At the r²SCAN level, NiAs-type TiS (10-10) (11.3 Å thick) shows a mean density of states in a window of roughly ±0.2 eV centred on E_F of 0.825 states/eV per atom. At the GGA-PBE level, Ir3Pt (010) in Pmmn, orthorhombic (5.8 Å thick) shows a mean density of states in a window of roughly ±0.2 eV centred on E_F of 1.353 states/eV per atom. According to LDA, the (110) surface of TiVSi4 in F222 (4.0 Å film) has a mean density of states in a window of roughly ±0.2 eV centred on E_F of 0.633 states/eV per atom. According to GGA-PBEsol, FeB-type TiSi (100) in Pnma, orthorhombic (9.7 Å thick) has a mean density of states in a window of roughly ±0.2 eV centred on E_F of 0.557 states/eV per atom. At the WC level, TiTaSi2 in Immm, orthorhombic shows a mean density of states in a window of roughly ±0.2 eV centred on E_F of 0.482 states/eV per atom and an average electron speed at the Fermi level of 5.414 10⁵ m/s. According to r²SCAN, alpha-Ti (0001) (9.3 Å thick) has a mean density of states in a window of roughly ±0.2 eV centred on E_F of 1.601 states/eV per atom. According to GGA-PBEsol, Fe2Co3 (001) in C2/m, monoclinic (11.9 Å thick) has a mean density of states in a window of roughly ±0.2 eV centred on E_F of 1.069 states/eV per atom, a near-E_F spin polarization of -57.03 % and a maximum site-projected spin moment of 2.715 μB. According to LDA, B1 CdO has a mean density of states in a window of roughly ±0.2 eV centred on E_F of 0.041 states/eV per atom. According to LDA, the (100) surface of TaNbAsP in Imm2 (8.3 Å film) has a mean density of states in a window of roughly ±0.2 eV centred on E_F of 0.669 states/eV per atom. At the r²SCAN level, L12-ordered CuAu3 (111) (4.6 Å thick) (remark: doubtful) shows a mean density of states in a window of roughly ±0.2 eV centred on E_F of 0.218 states/eV per atom. According to GGA-PBE, the (100) surface of NbMoAs4 in C2/m (12.6 Å film) has a mean density of states in a window of roughly ±0.2 eV centred on E_F of 0.447 states/eV per atom. According to r2SCAN+rVV10, TaNb2CN2 (010) in Immm, orthorhombic (6.6 Å thick) has a mean density of states in a window of roughly ±0.2 eV centred on E_F of 0.580 states/eV per atom. According to optB86b-vdW, a thin (100)-oriented layer of LaCuAl3 (ca. 8 Å thick, outermost copper exchanged for cobalt) has a mean density of states in a window of roughly ±0.2 eV centred on E_F of 0.704 states/eV per atom. At the GGA-PBEsol level, the (100) surface of RhGe in Pnma (5.7 Å film) (remark: doubtful) shows a mean density of states in a window of roughly ±0.2 eV centred on E_F of 0.680 states/eV per atom. At the GGA-PBE level, the (100) surface of IrPdSi2 in Pmn21 (8.7 Å film) shows a mean density of states in a window of roughly ±0.2 eV centred on E_F of 0.413 states/eV per atom. At the r2SCAN+D3(BJ)-ATM level, HfTiN2 (001) in Pmmn, orthorhombic (15.8 Å thick) shows a mean density of states in a window of roughly ±0.2 eV centred on E_F of 0.363 states/eV per atom.